First-principles data

[r2SCAN] VWPt4 in #123: mean atomic volume = 15.0 Å3/atom
[r2SCAN+rVV10] C16H14N2O6S2 in #14: mean atomic volume = 10.0 Å3/atom
[r2SCAN] CdCo2Se4 in Fd-3m: mean atomic volume = 19.9 Å3/atom
[r2SCAN] ScMoO4F in #12: mean atomic volume = 16.6 Å3/atom
[r2SCAN] Cs2AuF6 in #12: mean atomic volume = 19.2 Å3/atom
[r2SCAN] CeRuGeH2 in #63: mean atomic volume = 12.9 Å3/atom
[r2SCAN] LaTiS3 in #62: mean atomic volume = 20.4 Å3/atom
[r2SCAN+rVV10] Cs2TiI5Br in #107: mean atomic volume = 40.2 Å3/atom
[r2SCAN+rVV10] K2Ag2Br5 in #123: mean atomic volume = 30.9 Å3/atom
[r2SCAN] TiCuSn2 in #129: mean atomic volume = 18.6 Å3/atom
[r2SCAN+U] RbCoO2 in #122: mean atomic volume = 16.1 Å3/atom
[r2SCAN] HgCdGeO4 in #63: mean atomic volume = 13.6 Å3/atom
[r2SCAN] Li5PaO5 in #12: mean atomic volume = 11.5 Å3/atom
[r2SCAN+rVV10] K2NaAsI6 in #146: mean atomic volume = 39.1 Å3/atom
[r2SCAN] Ti2MoMn in #123: mean atomic volume = 15.7 Å3/atom
[r2SCAN+rVV10] Gd2H2I3Cl in #156: mean atomic volume = 25.2 Å3/atom
[r2SCAN] La6Ir3Ag in P21/m: mean atomic volume = 30.3 Å3/atom
[r2SCAN+rVV10] Pr2USe5 in Pnma: mean atomic volume = 25.9 Å3/atom
[r2SCAN] La2RuOsP2O2 in #115: mean atomic volume = 17.5 Å3/atom
[r2SCAN] ZrTaSn in #139: mean atomic volume = 21.2 Å3/atom
[r2SCAN+U] Na3Sr2WO6 in #12: mean atomic volume = 14.1 Å3/atom
[r2SCAN] Mg2GaO2(BO3) in #55: mean atomic volume = 9.3 Å3/atom
[r2SCAN] In3(BF4)2 in R-3m: mean atomic volume = 17.3 Å3/atom
[r2SCAN] LaCuSi3 in Cmmm: mean atomic volume = 18.5 Å3/atom